Within PBEsol, BaLuB₂O₆ in R-3, #148 is found to have a bulk modulus B_0 of 80 GPa.
Within r2SCAN, CdPb₃SSeTe₂ in Cm, #8 is found to have a ρ of 7.178 g/cc, a mean nearest-neighbor separation of 2.780 Å, an a-axis lattice constant of 9.180 Å, a lattice constant b of 11.99 Å, a lattice constant c of 6.511 Å and a lattice parameter β (conventional cell) of 134.8 deg.
ScMn₅ in F-43m, #216 was studied in r2SCAN-L (remark: not the ground state), where its net spin moment equals 2.87 μB per atom.
WC-type MoC (biaxial ε_∥ = +2%, (10-10) plane) was studied in LDA (remark: without LO-TO splitting), where its highest phonon wavenumber at q = 0 (without LO–TO splitting) equals 596 cm⁻¹.
Ga₂O₃ in Pnma, #62 (fixed Sc₂O₃ cell) was studied in r2SCAN (remark: doubtful: the cells may differ in a second way, such as a distortion that only some of them made, so their differences needn't come from the stated change), where its average ε_∞ equals 4.337. When unstrained Ga2O3 (β, C2/m) is measured, the electronic permittivity is 3.57.
VMnF₆ in R-3, #148 was studied in PET-OMat-S (machine-learned potential) (remark: not the ground state), where its arithmetic mean of the Voigt and Reuss shear moduli equals 10.70 GPa, its E_VRH equals 24.59 GPa, its C11 equals 27.71 GPa, its C12 equals -10.42 GPa, its C13 equals 13.12 GPa and its C33 equals 50.79 GPa.
Within PBEsol, La2Al2S in C2/m is found to have a theoretical band gap of 0.00 eV.
Within PBEsol, K6S2Se in I4/mmm (remark: without LO-TO splitting) is found to have a highest phonon wavenumber at q = 0 (without LO–TO splitting) of 203 cm⁻¹.
Within HSE06, InGaBP₃ in Imm2, #44 (remark: doubtful: it includes the strain energy of another functional's geometry) is found to have a heat of formation of -0.14 eV/atom.
Ge₃Se₄O₂ in P1, #1 (biaxial ε_∥ = -2.4%, (010) plane) was studied in DD-r2SCANH, where its theoretical min. direct gap equals 2.754 eV.
CaMg₅P₄ in P-3m1, #164 was studied in HSE06 (remark: without LO-TO splitting), where its highest phonon wavenumber at q = 0 (without LO–TO splitting) equals 357 cm⁻¹.
CaIn2O4 in Fd-3m was studied in r2SCAN (remark: without LO-TO splitting), where its highest phonon wavenumber at q = 0 (without LO–TO splitting) equals 598 cm⁻¹.
Within r2SCAN+D4, BaMg₂As₂O₈ in R-3, #148 (at 3 GPa) (remark: without LO-TO splitting) is found to have a highest phonon wavenumber at q = 0 (without LO–TO splitting) of 922 cm⁻¹.
Fe₅Al₃ in Im-3m, #229 was studied in MACE-MPA-0 (machine-learned potential), where its heat of formation equals -0.25 eV/atom.
Within TASK, MgB₂GeN₄ in I-42m, #121 ([100] axis strained uniaxially by -2.4%) is found to have a theoretical band gap of 4.09 eV.
Within HSE06+D3(BJ), Zr₃SeTe₅ in P3m1, #156 is found to have a bulk modulus B_0 of 37 GPa.
ordered Cs₀.₇₅Rb₁.₂₅S in Pm, #6 was studied in r2SCAN, where its wavenumber of the lowest-lying optical phonon at the Brillouin zone centre (negative if imaginary) equals 27.35 cm⁻¹.
Within HISS, V₂ZrS₅Te in P3m1, #156 is found to have a net spin moment of 0.22 μB per atom.
Within rVV10, Pt2SSe2Te in P3m1 is found to have a bulk modulus B_0 of 54 GPa.
Within PBEsol+DMFT, FeB in Cmcm (-1.2% biaxial strain in the (001) plane) is found to have a theoretical band gap of 0.00 eV. Measurements on unstrained FeB (Pnma) find a band gap of 0 eV (a metal, no gap).
Within OFR2, Ba₂SrHf₃O₉ in P-3m1, #164 is found to have a heat of formation of -3.52 eV/atom.
Within PBEsol, CaMn₂Sn₂ in I4/mmm, #139 (fixed BaMn₂Sn₂ cell) is found to have a net spin moment of 0.00 μB per atom.
GaB₃As₄ in R3m, #160 (at 10 GPa) was studied in PET-MAD-S 1.6 (machine-learned potential) (remark: without LO-TO splitting), where its highest phonon wavenumber at q = 0 (without LO–TO splitting) equals 719 cm⁻¹.
AgBiO₂ in C2/m, #12 was studied in r2SCAN, where its ε_s equals 21.0.